ordered In0.6Al0.4N (R-3m) by DFT-r2SCAN -> calculated largest eigenvalue gap in the neighborhood of the Fermi level 1.925 eV, calculated energy gap between occupied and unoccupied states 1.925 eV; vs observed: In0.6Al0.4N (alloy, P63mc): optical gap 2.3 eV (film, 298 K, apparent gap, high residual carrier concentration, optical transmittance)
Cs2PtBi2 intermetallic (Cmcm) by DFT-PBEsol (remark: doubtful) -> directionally averaged hole effective mass (harmonic mean) 0.267 mₑ
FH5Rb2Si (I4mm) by DFT-PBEsol (remark: without LO-TO splitting) -> highest optical phonon frequency at Γ 1775 1/cm
C3GeSi8 (Pmm2), neutral silicon antisite on the carbon site (SiC) (next to 1 C), 24-atom supercell by DFT-r2SCAN (remark: doubtful: the result may have an error that comes from the set-up or the analysis) -> average outward movement of the atoms coordinating the defect site 0.261 angstrom
Mg7YZn5 intermetallic (C2), cadmium-for-zinc substitution (CdZn) (12-fold site), on 1 of 10 sublattice sites by SOGGA -> DOS near EF (about ±0.4 eV) 0.330 states/eV per atom
Hf3S9TeZr2 (Cm), 2D sheet, N = 2 layers by HSE06+D3 -> energy of cleavage 0.2 J m-2
Al2GeSe (I-42d), (110)-oriented surface, 6.1 Å thick film by DFT-r2SCAN -> electron work function 5.0 eV
β-C2CdO4, silicon-for-carbon substitution (SiC), on 1 of 8 sublattice sites by DFT-HSE06 -> substitution energy -1.9 eV
beta-MoSi2 (P6222), manganese-for-silicon substitution (MnSi), on 1 of 18 sublattice sites by WC (remark: doubtful: the moment doesn't fit the electron count, so bands are partly filled on this k-mesh) -> total spin moment ms of the cell 3.646 μ_B, largest atomic spin magnetic moment 3.054 μ_B
MnPd14Ga intermetallic (P4/mmm), cadmium-for-palladium substitution (CdPd) (site 2 of 5), on 1 of 28 sublattice sites by DFT-r2SCAN (remark: doubtful) -> total spin moment ms of the cell 12.95 μ_B
ScIn2GaN4 (Cm), (010) surface, 6.4 Å film by r2SCAN+D3(BJ)-ATM -> VBM depth below vacuum 4.5 eV
As4Ga7P2Sb (R3m), lead-for-gallium substitution (PbGa) (site 3 of 7), on 1 of 21 sublattice sites by HISS (remark: doubtful) -> total spin moment ms of the cell 1 μ_B
Ba2InGa3Ge4 (P-4m2), Zn substituting for In, 1 in 4 by SOGGA -> DOS near EF (about ±0.4 eV) 0.349 states/eV per atom
Sc2Pd2Sn (P4/mbm) by DFT-r2SCAN -> cell length a 7.570 angstrom, c-axis length 3.319 angstrom, volumetric mass density 7.360 g/cm3, ⟨dNN⟩ 2.780 angstrom, average bond length from Sn to its 14 closest atoms 3.191 angstrom
PtAu3 intermetallic (P4/mmm) by TM -> DOS near EF (about ±0.2 eV) 0.400 states/eV per atom, mean magnitude of the group velocity on the Fermi surface 8.222 10⁵ m/s
Hg3Se4Te4Zn5 (Cm) by Stillinger-Weber (force field) -> cell volume per atom 27 Å^3/atom
Ca3La2 intermetallic (R-3m), neutral lanthanum antisite on the calcium site (LaCa) (next to 12 Ca), 35-site supercell, μ_Ca at the Ca-rich limit by OFR2 (remark: doubtful: it includes the strain energy of another functional's geometry) -> ΔEf 0.4 eV
TaNb14Mo intermetallic (P4/mmm), neutral niobium-site vacancy (VNb) (site 5 of 5), 32-atom supercell by DFT-r2SCAN -> average outward movement of the atoms coordinating the defect site -0.137 angstrom, maximum host-atom displacement 0.177 angstrom
strontium manganese fluoride (SrMnF6) (R-3m) by DFT-PBEsol -> largest atomic spin magnetic moment 2.689 μ_B, magnetocrystalline anisotropy energy (MAE, easy axis positive) -0.009 meV atom⁻¹, uniaxial magnetocrystalline anisotropy constant Ku (positive for easy axis) -0.123 MJ/m³, orbital moment of the most magnetic element -0.021 μ_B
barium scandium lead oxide (Ba3ScPb2O9) (P-3m1), cadmium-for-lead substitution (CdPb), on 1 of 4 sublattice sites by r2SCAN+rVV10 -> DOS near EF (about ±0.4 eV) 0.684 states/eV per atom
Li4Sr3Si2N6 (C2/m) by HLE16 -> calculated largest eigenvalue gap in the neighborhood of the Fermi level 3.025 eV, calculated energy gap between occupied and unoccupied states 3.025 eV
M'-O4TaY (P2/c), calcium-for-yttrium substitution (CaY), on 1 of 4 sublattice sites by SevenNet-0 (machine-learned potential) -> substitution energy 3.2 eV
ScTaS4 (P2/m), As substituting for S (next to 2 Sc and 1 Ta), 1 in 16 by HSE06+D3(BJ) -> calculated energy gap between occupied and unoccupied states 0.000 eV
Ga2S3 (Cm), Ge substituting for Ga (site 4 of 4), 1 in 12 by r2SCAN+D3(BJ) (remark: doubtful: it includes the strain energy of another functional's geometry) -> substitution energy 2.4 eV